- NaLiSn2I6 in R3: DFT-HSE06 (remark: without LO-TO splitting) highest phonon wavenumber at q = 0 (without LO–TO splitting) 175 cm^-1
- YScAg4 in C2/m, +0.5% (010) biaxial strain: DFT-r2SCAN maximum distance from Y to its first-shell neighbors 3.049 Å, strain perpendicular to the (010) plane -0.629 %